Computed values

[HSE] C on Si's site with added H near the interface of nitrided SiO2 on the polar faces of 4H-SiC, nitrided SiO₂/4H-SiC interface 1 (Si face, (0001)), 5.8 Å into the 4H-SiC (remark: one site in one model; this method missed its lab check): E(+1/0) − EV in terms of the 4H-SiC valence band edge = 1.46 eV, E(0/-1) − EV in terms of the 4H-SiC valence band edge = 2.68 eV